We ran RS-DDH on Cs3KRb2O6 (space group Imm2, #44) (+2.4% biaxial strain in the (001) plane) and found that its calculated smallest direct gap is 4.487 eV.